Simulation summary

r2SCAN predicts that orthorhombic NiSi₂P₃ in Imm2 ([100] axis strained uniaxially by +1%) has a density of states within about 0.2 eV of the Fermi energy of 0.234 states/eV per atom, a total energy per atom referenced to zero strain of 0.900 meV per atom and a uniaxial stress (+ tensile, − compressive) of 1.492 GPa. HSE06 predicts that tetragonal YTi₂Fe₃ in P4/mmm has a lowest zone-center optical phonon frequency (negative if imaginary) of 118.6 cm^-1. HSE06 gives LaCuAlGa2 in Fmm2 a calculated band gap of 0.00 eV. WC gives TiAl3-type VPt₃ ([110] axis strained uniaxially by -0.75%) a density of states within about 0.2 eV of the Fermi energy of 0.927 states/eV per atom, a ⟨vF⟩ of 3.123 10⁵ m/s, a degree of spin polarisation around EF of 28.41 % and a highest spin moment of any atom of 0.575 Bohr magnetons. When unstrained VPt3 (phase not stated) is measured, the ordered moment is 1 μB (for V, 1.7 K, atomically ordered). PET-OMAD-S (machine-learned potential) predicts that HfSi5Mo2Ru4 in I4/mmm has a bulk modulus of 238 GPa. r2SCAN predicts that rhombohedral CaLaNO in R3m has a calculated density of 5.240 g/cm3, an average nearest-neighbor distance of 2.476 angstrom, a lattice parameter along the a axis of 3.627 angstrom, a length of lattice vector c of 17.43 angstrom and a ⟨dNN⟩ (Ca site, 6-fold coordination) of 2.554 angstrom. LDA predicts that CuPt-type InGaP₂ has a total-energy difference E − E_P4̄m2 of 9.61 meV per atom. HSE12s predicts that cubic Sr₂RuBO₆ in Fm3̄m (remark: not the ground state) has a calculated band gap of 1.80 eV. r2SCAN predicts that monoclinic In₂TaNbO₈ in P2 (biaxial ε∥ = +1.5%, (010) plane) has a lowest zone-center optical phonon frequency (negative if imaginary) of 111.4 cm^-1, an average high-frequency dielectric constant of 4.704 and an isotropically averaged refractive index n(λ → ∞) of 2.169. LDA gives ZrIn2Ga in I4/mmm a formation energy of -0.41 eV atom⁻¹. PBEsol predicts that cubic Nb₂CrFe in Fm3̄m has an isotropic Poisson ratio (VRH) of 0.336, an aggregate compressional wave velocity VP of 6.300 km/s, a S-wave velocity of the polycrystalline material of 3.134 km/s and a Debye characteristic temperature from elastic data of 434.5 K. PBEsol+DMFT predicts that NiV in Pm-3m (on the lattice of MoV) has a maximum long-time d-shell magnetic moment in the paramagnetic phase of 1.630 Bohr magnetons, a max. instantaneous d moment of 2.479 Bohr magnetons and a QP mass enhancement of 2.671.